Within r²SCAN+rVV10, Pb3Bi2Po2S4 [R-3m] is found to have a ρ of 8.18 g/cc, an energy above the convex hull of competing phases of 2 meV/atom and an E_coh of 3.36 eV/atom.
Within AMSET (on r²SCAN's bands), DySiO [R-3m] is found to have a photodiode electron mobility μn of 43.2 cm²/(V s) and a photodiode hole mobility μh of 49.8 cm²/(V s).
Within r²SCAN, δ-AuSn(10-10) surface is found to have an E_vac − EF of 4.32 eV.
Within r²SCAN, PdGa2 [Fm-3m] is found to have a theoretical band-gap energy of 0.00 eV.
Within strained cells' levels (r²SCAN, without spin-orbit coupling), Cu2GaAlO4 [P-3m1] (temperature: 300, bands: hse06, carriers: holes, doping: 19) is found to have a valence-band deformation potential of 2.4 eV.
Within r²SCANh, Sc2In4O9 [P-3c1] is found to have a formation energy of -2.50 eV/atom.
Within r²SCAN+rVV10, Mg2AsN3 [Cmc21] is found to have a lattice thermal conductivity κa at 300 K from r2SCAN BTE calculations of 40.21 W m⁻¹ K⁻¹, a BTE-calculated b-direction phonon thermal conductivity κph at 300 K in r2SCAN of 43.26 W m⁻¹ K⁻¹, a c-axis phonon thermal conductivity κph at T = 300 K (Boltzmann transport equation, r²SCAN meta-GGA) of 51.29 W m⁻¹ K⁻¹, a r2SCAN BTE mean free path Λ50 at 50% thermal conductivity accumulation at 300 K of 140.8 nm, a lattice contribution to the thermal conductivity at 300 K (directional average, single isotope per element, r2SCAN + BTE) of 46.22 W m⁻¹ K⁻¹ and a τ_4ph⁻¹/τ_tot⁻¹ for heat-carrying modes (r2SCAN-BTE, T = 300 K) of 2.5 %.
Within r²SCAN+U with independent particles and r²SCAN+U's gap, at long wavelengths, hübnerite (MnWO4) is found to have an independent-particle birefringence Δn in the long-wavelength limit of 0.197 and a zero-frequency IPA refractive index n(0) of 2.35. As measured, it has a size of the birefringence of 0.13 (hübnerite, single crystal, at 589 nm) and a refractive index of 2.22 (huebnerite, at 589 nm).
MgSiAsP [Cc] (temperature: 300, mass of: Mg, mass: 9.0) was studied in Boltzmann equation in r²SCAN+rVV10, with Mg's mass set to 9, where its κl,avg (300 K, BTE, r2SCAN, mass of one element modified) equals 22.34 W m⁻¹ K⁻¹, its lattice thermal conductivity along the most conductive direction at 300 K (BTE, r2SCAN, atomic mass of one element changed) equals 25.07 W m⁻¹ K⁻¹, its lattice thermal conductivity along the least conductive direction at 300 K (BTE, r2SCAN, one element's atomic mass modified) equals 20.60 W m⁻¹ K⁻¹, its r2SCAN-BTE phonon thermal conductivity anisotropy factor (highest/lowest direction) at 300 K after changing the atomic mass of one element equals 1.22, its isotopically pure average lattice thermal conductivity at 300 K (r2SCAN, BTE, one element's mass changed) equals 22.49 W m⁻¹ K⁻¹ and its mean phonon Γ/ω at 300 K (r2SCAN BTE, atomic mass of one species altered) equals 0.50 %.
Within r²SCAN, Sr2BiVO6(221) surface [Cmc21] is found to have a surface energy of 0.67 J/m².
Ho6BeS5 [C2/m] was studied in r²SCAN (remark: 4f levels left out), where its theoretical band-gap energy equals 0.00 eV.
SnVO4 [Cmmm] was studied in r²SCAN, where its maximum local magnetic moment equals 0.82 Bohr magnetons, its magnetization equals 0.18 T and its energy change from FM to the most stable non-FM ordering equals 2 meV per magnetic atom.
Within r²SCAN, Bi3InTa4O16 [P1] is found to have a theoretical Eg^dir of 3.50 eV.
Within HSE06, Gd3InO6 [Ia-3] is found to have a theoretical Eg^dir of 3.74 eV.
Within Boltzmann equation in r²SCAN, Sc2SeO6 [P212121] is found to have a relative coherence contribution to the lattice thermal conductivity at 300 K (BTE, r2SCAN) of 13.57 %, a ratio of maximum to minimum directional lattice thermal conductivity at 300 K from the Boltzmann transport equation with the r2SCAN functional of 1.26, a lowest directional κL at 300 K (r2SCAN) of 3.57 W m⁻¹ K⁻¹, a mean relative phonon linewidth at 300 K (BTE, r2SCAN) of 1.86 % and an orientation-averaged phonon thermal conductivity at 300 K from r²SCAN Boltzmann transport calculations of 4.00 W m⁻¹ K⁻¹.
Within Boltzmann equation in the hybrid HSE06, with Mg's mass set to 65.4, chalcopyrite MgSiAs2 [I-42d] (temperature: 300, mass of: Mg, mass: 65.4) is found to have an average κL at 300 K (HSE06 BTE, one element's mass modified) of 12.62 W m⁻¹ K⁻¹, a maximum directional κ_lat at T = 300 K from the phonon BTE with HSE06 force constants and an artificial mass for one element of 13.03 W m⁻¹ K⁻¹, a lowest directional κL at 300 K from the HSE06 phonon Boltzmann transport equation with one element's mass modified of 11.79 W m⁻¹ K⁻¹, a lattice thermal conductivity anisotropy ratio κ_max/κ_min at 300 K (BTE, HSE06, one element's mass changed) of 1.11, an isotopically pure κ_lat at 300 K (orientational average, phonon BTE, HSE06, mass substitution on one element) of 12.98 W m⁻¹ K⁻¹ and an average fractional linewidth Γ/ω at T = 300 K from the HSE06 phonon BTE with a fictitious mass for one atomic species of 0.67 %.
Within r²SCAN with the gap of HSE06, with independent particles, Cu2ZnIn2S5 [Cm] is found to have a n_max at 1310 nm of 2.75.
Within a photodiode's simulation (drift-diffusion, with HSE06's gap and AMSET on r²SCAN's bands), GeSe2 [I-42d] is found to have a photodiode f_3dB of 3.57 GHz, a bandwidth × quantum efficiency of 3.57 GHz, a J_sat of 269.4 A/cm² and a quantum efficiency at a wavelength of 213 nm of 100 %.
Ti2AlN MAX phase was studied in r²SCAN, where its volume per atom equals 13.1 Å3/atom.
TmMn6Ge6(10-10) surface [P6/mmm] was studied in r²SCAN, where its surface energy equals 1.41 J/m².
KTlSiSe3 [C2/m] was studied in r²SCAN+rVV10, where its magnetization M equals 0.00 μB/atom.
Within DD-RSH-CAM with spin-orbit coupling, boron subarsenide (B6As) is found to have a theoretical band-gap energy of 3.53 eV. When it is measured, the band gap is 3.47 eV.
Ag4SiO4 [P42/n] was studied in HSEsol, where its formation energy equals -1.03 eV/atom.
akermanite Ca2MgSi2O7 was studied in r²SCAN, where its magnetization M equals 0.00 μB/atom.
Within r²SCAN, Hf4Al5(101) surface [I4/mmm] is found to have an E_vac − EF of 3.99 eV.
Within HSE06, Ca2HgCdSe4 [I-42m] (temperature: 300) is found to have a κL along c at 300 K (HSE06, phonon BTE) of 0.97 W m⁻¹ K⁻¹.
Within r²SCAN, LuTiTaO6 [P21/c] is found to have a volume per atom of 11.5 Å3/atom.
Within strained cells' stresses (r²SCAN+rVV10), MgHgTe2 [I-42d] (temperature: 600, bands: hse06, carriers: holes, doping: 19) is found to have a longitudinal modulus used as AMSET input of 58 GPa.
Within r²SCAN+rVV10, the (02-21) surface of Zn3Al2Te6 [R3] is found to have a surface energy of 0.54 J/m².
Within strained cells' stresses (r²SCAN+rVV10), PbGeO3 [R-3] is found to have a longitudinal modulus used as AMSET input of 91 GPa.
ZnGeBiAs [R3m] was studied in r²SCAN+rVV10, where its formation energy equals 0.15 eV/atom.
YZnPO [P4/nmm] was studied in HSE06, where its theoretical band-gap energy equals 2.04 eV.